First-principles data

Calculations on a sheet of CrOCl (Pmmn) (1 layer) with rVV10 yield a conduction band minimum below the vacuum level of 5.08 eV.
With DFT-r2SCAN, we obtain for HfOTe(11-20) surface (P3m1) (5.3 Å film) a conduction band minimum below the vacuum level of 4.16 eV.
Calculations on the (100) surface of ZrTiO4 (Pmma) (7.8 Å film) with DFT-r2SCAN yield a conduction band minimum below the vacuum level of 4.14 eV.
Calculations on the (11-20) surface of Sn2CGe (R3m) (3.9 Å film) with revPBE yield a conduction band minimum below the vacuum level of 3.88 eV.